Task: estimate the DD-PBE0 on r2SCAN geometries result for Pd dissolved interstitially in a-SiCN:H with 39% H (charge state 0, averaged over cells) (remark: not checked against measurements; the glass is a bond-switching model).
Answer: barrier to migrate 10 Å from its lowest site 1.49 eV

Q: What does r2SCAN ΔSCF give for a Zn atom (with a share of the trapped electrons; neighbours O at 1.90, 1.97 and 2.20 Å; nearest metal Zn at 2.37 Å; 2.38 Å from the defect) at interstitial H (charge -1; as a hydroxyl; nearest metals Zn at 2.4 Å, Zn at 2.4 Å, Ga at 2.5 Å, Zn at 2.9 Å and Zn at 3.1 Å) in amorphous gallium-zinc oxide (1:2 Ga:Zn) (remark: not checked against measurements; a learned potential made the glass; metals trap two of the electrons, and in HSE06 such forms are almost never as stable as charge +1; includes a lasting rearrangement of the glass; without the cell's charged background, about 0.2 eV higher per unit of positive charge)?
A: The core-level Zn 2p binding-energy shift (relative to its element's mean in the defect-free film) is -0.12 eV.

Task: estimate the r2SCAN+rVV10 result for a C atom (bonded to 3 H and Pt; C-Pt 2.05 Å; one of 2 alike) of adsorbed Pt(MeCp)Me3 (with a ligand detached from its metal) on bare AlN(10-10) surface (adsorbed at an areal density of 1.08/nm²) (remark: partly dissociated, with a bond stretched by over 18%).
Answer: bond length C-H 1.09 Å and height above the adsorbate-free surface's top heavy atom 3.5 Å

Q: What does HSE give for a vanadium-for-Ti substitution in anatase titanium(IV) oxide (space group I41/amd, tetragonal) (charge +2, spin 1/2, about C1 symmetry, nucleus: Ti with 6 O at 1.88 to 2.23 Å, 2.23 Å from the atom with the most spin) (remark: hardly checked against measurements for such a metal; a lower, rearranged state exists)?
A: The isotropic ⁴⁷Ti hyperfine coupling a is 2.08 MHz and the axial ⁴⁷Ti hyperfine coupling b (A∥ = a + 2b) is 0.07 MHz.